Calculated properties

formula  space group  method  m_e* (7° from [10−1]) [m_0]  m_e* (8° from [101]) [m_0]  m_e*[010] [m_0]
Co(VO)2(PO4)2  P2_1/c  r2SCAN+U  12  20  38